Simulation summary

r2SCAN gives LaPt$_{10}$Y (Pmmm) an EFG V$_{zz}$ (La) of 14.3 ×10²¹ V/m², a η$_Q$(La) of 0.01, a La quadrupolar coupling constant C$_Q$ (absolute value) of 71.1 MHz, a maximum lanthanum nuclear quadrupole resonance (NQR) frequency of 15.2 MHz, an EFG V$_{zz}$ (Y) of 10.3 ×10²¹ V/m² and a η$_Q$(Y) of 0.03.